{"formula": "an isolated pair of neutral Zn atoms", "case": "lowest electronic state found, head-on collision, by centre-of-mass energy", "xc": "scalar-relativistic r²SCAN", "remark": "not checked against measurements", "distance of closest approach (at 1 eV) [Å]": 2.070, "distance of closest approach (at 3 eV) [Å]": 1.814, "distance of closest approach (at 10 eV) [Å]": 1.522, "distance of closest approach (at 30 eV) [Å]": 1.260, "distance of closest approach (at 100 eV) [Å]": 1.003, "distance of closest approach (at 300 eV) [Å]": 0.780}
{"formula": "two-atom system of uncharged Ne and Ag in free space", "case": "lowest electronic state found, head-on collision, by centre-of-mass energy", "xc": "scalar-relativistic PBE0", "remark": "not checked against measurements", "distance of closest approach (at 1 eV) [Å]": 2.042, "distance of closest approach (at 3 eV) [Å]": 1.752, "distance of closest approach (at 10 eV) [Å]": 1.464, "distance of closest approach (at 30 eV) [Å]": 1.217, "distance of closest approach (at 100 eV) [Å]": 0.944, "distance of closest approach (at 300 eV) [Å]": 0.705}
{"formula": "two-atom system of uncharged C and Xe in free space", "case": "lowest electronic state found, head-on collision, by centre-of-mass energy", "xc": "scalar-relativistic LDA", "remark": "not checked against measurements", "distance of closest approach (at 1000 eV) [Å]": 0.4388, "distance of closest approach (at 3000 eV) [Å]": 0.2771}
{"formula": "two-atom system of uncharged Ga and Tl in free space", "case": "lowest electronic state found, head-on collision, by centre-of-mass energy", "xc": "scalar-relativistic CCSD(T)", "remark": "not checked against measurements", "distance of closest approach (at 300 eV) [Å]": 0.925}